Computed values

* Ac2 Se2 Te1 in P-3m1: r²SCAN+rVV10 electron density of states mass 0.96 m_e, effective density of conduction states at 300 K 2.3e+19 per cm³, distance to the next conduction band 1.08 eV, hole mass 0.54 m_e, hole density of states mass 0.51 m_e, effective density of valence states at 300 K 9.2e+18 per cm³
* Co1 Li1 Sn1 Ti1 in F-43m: r2SCAN electron density of states mass 8.7 m_e, effective density of conduction states at 300 K 6.5e+20 per cm³, distance to the next conduction band 0.29 eV, hole mass 1.4 m_e, hole density of states mass 6.1 m_e, effective density of valence states at 300 K 3.8e+20 per cm³
* Mg2 Te6 Tl3 U1 in C2/m: r²SCAN+rVV10 electron density of states mass 3.6 m_e, effective density of conduction states at 300 K 1.7e+20 per cm³, distance to the next conduction band of its spin 0.08 eV, hole mass 3.4 m_e, hole density of states mass 3.9 m_e, effective density of valence states at 300 K 2e+20 per cm³
* Cu2 La1 O8 Ra2 Ta1 in P4/mmm: r2SCAN electron density of states mass 1.7 m_e, effective density of conduction states at 300 K 5.7e+19 per cm³, distance to the next conduction band of its spin 0.02 eV, hole mass 0.63 m_e, hole density of states mass 3.1 m_e, effective density of valence states at 300 K 1.4e+20 per cm³
* BeSe (beryllium selenide) in P42/mnm: r2SCAN electron density of states mass 0.72 m_e, effective density of conduction states at 300 K 1.5e+19 per cm³, distance to the next conduction band 2.05 eV, hole mass 0.63 m_e, hole density of states mass 1.6 m_e, effective density of valence states at 300 K 5.2e+19 per cm³
* C8H10N16O5 in C2/c: r²SCAN+rVV10 electron density of states mass 7.1 m_e, effective density of conduction states at 300 K 4.7e+20 per cm³, distance to the next conduction band 0.00 eV, hole mass 12 m_e, hole density of states mass 12 m_e, effective density of valence states at 300 K 1.1e+21 per cm³
* Ca2MgRhO6 in P21/c: r2SCAN electron density of states mass 2.1 m_e, effective density of conduction states at 300 K 7.8e+19 per cm³, distance to the next conduction band of its spin 0.29 eV, hole mass 3.4 m_e, hole density of states mass 3.0 m_e, effective density of valence states at 300 K 1.3e+20 per cm³
* Cl2 F2 Na1 Ti1 in C2/c: r²SCAN+U electron density of states mass 18 m_e, effective density of conduction states at 300 K 1.8e+21 per cm³, distance to the next conduction band of its spin 0.00 eV, hole mass 7.3 m_e, hole density of states mass 10 m_e, effective density of valence states at 300 K 7.9e+20 per cm³